PET-MAD-S 1.6 (machine-learned potential) run on Pd2Cd [P63/mmc] finished: atomic volume = 17.1 Å^3/atom
revTPSS run on RbMgBi [P4/nmm], on the lattice of KMgBi finished: computed lowest direct band-gap energy E_dir = 0.718 eV